Calculations on rhombohedral TaRuCuPt₃ [#160] with PBEsol (remark: doubtful: the cell and its end members may not have kept one structure) yield an energy of mixing from TaRuCu4 and TaRuPt4 in the F-43m structure of -88.1 meV/atom.